crystal; symmetry; functional; remark; result
MoSe2 on Mo0.75W0.25Te2; -; r2SCAN+rVV10 with HSE06 band edges; this method failed a lab check: barrier for holes; hole barrier from the lower sheet into the upper 0.554 eV
PrCd (110) deposited on CuScO2 (11-20); -; r2SCAN+rVV10; -; "shortest distance across 2.36 Å; interface dipole 1.01 eV"
CaI2; No. 164; r2SCAN+rVV10; -; "work of adhesion to Ag(001) by r2SCAN+rVV10 0.33 J/m²; energy of the interface with Ag(001) by r2SCAN+rVV10 1.03 J/m²; wetting ratio with Ag(001) by r2SCAN+rVV10 0.13"
Ir(111) on CdF2(110) (fluorite structure); -; r2SCAN+rVV10; -; spacing 2.18 Å
ZnTe (001) contacted by Ni2Si; -; r2SCAN with HSE06 band edges; "this method failed a lab check: a barrier's change between two contacts on one III–V crystal; this method failed a lab check: a barrier's change between two nitrides or other such compounds on Si or Ge"; "electron barrier 1.36 eV; hole barrier 0.600 eV"
R-3m RbPrSe2(10-14) on P63/mmc MoTe2(0001); -; r2SCAN+rVV10; -; "work of separation 0.327 J/m²; shortest distance across 3.72 Å; interface dipole -0.237 eV"
Sb2Se3 (100) deposited on MgSiAs2 (101); -; r2SCAN+rVV10; -; "work of separation 0.396 J/m²; shortest distance across 2.40 Å; interface dipole -0.428 eV"
Fm-3m Al(111) on I4/mcm Nb5Ge3(101); -; r2SCAN+rVV10; -; "work of separation 3.02 J/m²; shortest distance across 2.58 Å; contact potential 0.480 eV"